Simulation summary

* monoclinic ZrO2 (space group P21/c), (010) surface, 7.8 Å film: LDA mean distance to the nearest neighbour 2.004 Å, distance between the film's outermost nuclei 6.788 Å, shortest distance between two atoms 1.910 Å
* Ta3B2, (100)-oriented film, thickness ~9 Å, Nb replacing the outermost Ta atoms: GGA-PBE mean distance to the nearest neighbour 2.170 Å, height between the outermost atoms 8.088 Å, distance from a replaced site to the nearest atom of the rest of the film 2.280 Å
* YAlO3 (yttrium orthoaluminate) (space group R-3c, #167), (11-20) facet, 10.5 Å thick film: GGA-PBEsol mean distance to the nearest neighbour 1.937 Å, distance between the film's outermost nuclei 9.779 Å, shortest distance between two atoms 1.826 Å
* TiS2 (space group P-3m1), sheet, 1 layer: PBE+D3(BJ) mean distance to the nearest neighbour 2.415 Å, height between the outermost atoms 2.869 Å, lattice constant a 3.365 Å
* brizziite (sodium antimonate), (11-20) facet, 8.0 Å thick film: r²SCAN mean distance to the nearest neighbour 2.012 Å, distance between the film's outermost nuclei 7.626 Å, shortest distance between two atoms 1.847 Å
* GeSi4C (space group P3m1), (11-20) surface, 7.3 Å film: GGA-PBEsol mean distance to the nearest neighbour 2.117 Å, distance between the film's outermost nuclei 6.569 Å, shortest distance between two atoms 1.805 Å
* Pd3Rb2Se4 (0 1 0) (space group Fddd, #70), 5.5 Å thick film: r²SCAN mean distance to the nearest neighbour 2.622 Å, distance between the film's outermost nuclei 3.883 Å, shortest distance between two atoms 2.369 Å
* Sn3H, two-dimensional crystal, Cl substituted for the outermost H atoms: GGA-PBE mean distance to the nearest neighbour 2.615 Å, height between the outermost atoms 15.75 Å, distance from a replaced site to the nearest atom of the rest of the film 2.357 Å
* CrTi2N3 (1 1 0) (space group I4/mmm, #139), 6.3 Å thick film: GGA-PBE mean distance to the nearest neighbour 2.031 Å, distance between the film's outermost nuclei 4.329 Å, shortest distance between two atoms 1.981 Å
* rutile ZnF2 (space group P42/mnm), (001) surface, 7.8 Å film: r²SCAN mean distance to the nearest neighbour 1.940 Å, distance between the film's outermost nuclei 6.327 Å, shortest distance between two atoms 1.872 Å
* ferroelectric lithium tantalate (11-20) (space group R3c, #161), 5.2 Å thick film: GGA-PBE mean distance to the nearest neighbour 1.874 Å, distance between the film's outermost nuclei 4.910 Å, shortest distance between two atoms 1.817 Å
* Pt2FeMo (1 1 0) (space group P4/mmm, #123), 7.7 Å thick film: GGA-PBEsol mean distance to the nearest neighbour 2.589 Å, distance between the film's outermost nuclei 5.638 Å, shortest distance between two atoms 2.543 Å
* ZnAgCa2 (0 1 0) (space group Amm2, #38), 4.0 Å thick film: GGA-PBEsol mean distance to the nearest neighbour 2.819 Å, distance between the film's outermost nuclei 2.425 Å, shortest distance between two atoms 2.599 Å
* Al2CTe (11-20) (space group R3m, #160), 3.6 Å thick film: GGA-PBEsol mean distance to the nearest neighbour 2.064 Å, distance between the film's outermost nuclei 2.696 Å, shortest distance between two atoms 1.870 Å
* AlGaInN3 (11-20) (space group P3m1, #156), 4.9 Å thick film: GGA-PBE mean distance to the nearest neighbour 1.902 Å, distance between the film's outermost nuclei 3.704 Å, shortest distance between two atoms 1.815 Å
* NiPdSi (10-10) (space group P-62m, #189), 10.6 Å thick film: GGA-PBEsol mean distance to the nearest neighbour 2.329 Å, distance between the film's outermost nuclei 9.181 Å, shortest distance between two atoms 2.268 Å
* Sr2PbO4-type cadmium stannate (0 1 0), 5.0 Å thick film: GGA-PBEsol mean distance to the nearest neighbour 2.093 Å, distance between the film's outermost nuclei 3.512 Å, shortest distance between two atoms 2.058 Å
* ZnPd4Mn (0 1 0) (space group P2_1/m, #11), 6.2 Å thick film: GGA-PBE (remark: not the ground state) mean distance to the nearest neighbour 2.582 Å, distance between the film's outermost nuclei 4.210 Å, shortest distance between two atoms 2.527 Å
* Al3NPAs (11-20) (space group P3m1, #156), 5.5 Å thick film: r²SCAN mean distance to the nearest neighbour 2.101 Å, distance between the film's outermost nuclei 4.542 Å, shortest distance between two atoms 1.808 Å
* AlNbHfC (10-10) (space group P-3m1, #164), 13.9 Å thick film: GGA-PBE mean distance to the nearest neighbour 2.355 Å, distance between the film's outermost nuclei 12.64 Å, shortest distance between two atoms 2.128 Å
* GaIn2As3 (1 0 0) (space group Imm2, #44), 6.4 Å thick film: GGA-PBE mean distance to the nearest neighbour 2.553 Å, distance between the film's outermost nuclei 4.821 Å, shortest distance between two atoms 2.458 Å
* Cu2AgWTi (1 1 0) (space group I4mm, #107), 3.8 Å thick film: r²SCAN mean distance to the nearest neighbour 2.539 Å, distance between the film's outermost nuclei 2.172 Å, shortest distance between two atoms 2.473 Å
* MoNbSe4 (space group Pmmn, #59), two-dimensional crystal, 4L: PBE+D3(BJ) mean distance to the nearest neighbour 2.546 Å, height between the outermost atoms 22.27 Å, mean spacing of the layers 6.278 Å
* zinc-blende InP (space group F-43m), (110) surface, 12.4 Å film: LDA mean distance to the nearest neighbour 2.503 Å, distance between the film's outermost nuclei 10.77 Å, shortest distance between two atoms 2.488 Å